Simulation summary

TaNb3P4 [No. 5] | LDA | cell volume per atom 15.3 Å3/atom